Within LDA, NiIr (space group Cmmm, no. 65) (remark: doubtful: it includes the strain energy of another functional's geometry) is found to have a formation enthalpy of 0.27 eV per atom.